Calculated properties

Crystal  Symmetry  Case  Theory  Result
HfTe  P-6m2  at 2 GPa  DFT (LDA)  DOS near EF (about ±0.2 eV) 0.118 states/eV per atom
Hf2CS MAX phase  -  -  DFT-PBEsol  phonon resistivity ρph perpendicular to c at T = 300 K 10.25 μΩ-cm; phonon-induced electrical resistivity in the c direction at 300 K 17.86 μΩ-cm; electron-phonon coupling constant λ 0.136; electron mean free path (EMFP) at 300 K 25.11 nm
magnesium cyanamide  P6_3/mmc, hexagonal  -  OFR2  calculated smallest valence-to-conduction band gap at the same k-point 3.988 eV
Ba2Ag2S2Se  C2/m, monoclinic  +3% (001) biaxial strain, out-of-plane dimension fixed  hybrid DFT (HSE06)  calculated band gap 2.00 eV
LaAuN  P4/nmm, tetragonal  -  TPSS  heat of formation -0.88 eV per atom
Mg3AlGaSe6  R3m, rhombohedral  +3% [1-100] uniaxial strain, lateral dimensions fixed  r2SCAN+D3(BJ)  lowest optical-branch frequency at the BZ center (negative for an imaginary mode) 23.35 cm-1
K2TeCl4  I4/mmm  -  DFT (r2SCAN)  low-frequency dielectric constant 6.7
GaNbO4  C2/m  +0.75% biaxial strain in the (001) plane  DFT (r2SCAN)  calculated smallest valence-to-conduction band gap at the same k-point 4.255 eV